First-principles data

Formula; System; Theory; Remark; Result
hydroxylated monoclinic HfO₂(1̄11) surface (2.3 terminal OH/nm², 2.3 bridging OH/nm²); "O atom (in CH3O3S; bonded to S; accepting an H bond from O) of the adsorbed product of the step OH* + MeSO3H → O3SMe* + H2O, θ = 0.76 nm⁻²"; r2SCAN ΔSCF on r2SCAN+rVV10 geometries; "not checked against measurements; the product may have lower forms"; initial-state part of the O 1s shift (relative to O bonded to S in gaseous MeSO3H) 0.32 eV
hexagonal La₂O₃ with a bare (0001) surface; "surface O atom (bonded to 4 La; 0.8 Å below the adsorbate-free surface's top heavy atom) beside reacted HCOOH (split into CHO2 (on La) and H (on O)), θ = 0.83 nm⁻²"; r2SCAN ΔSCF on r2SCAN+rVV10 geometries; "its lab check passed, but had no case like this; the substrate's O line converged slowly; other products may be lower"; O 1s XPS shift due to initial-state effects, measured from the substrate's own peak -0.27 eV